{"compound": "(101)[010] symmetric tilt grain boundary in C11b MoSi2", "system": "pulled along its normal at 0 K with the lateral lattice held, 30-site bicrystal 3.2 Å across at its narrowest with boundaries 15 Å apart", "method": "r2SCAN", "remark": "not checked against measurements; too small to tell from the scatter between runs", "change in the ideal tensile strength from the perfect crystal's (that being pulled the same way in its smallest cell) [%]": -6.0}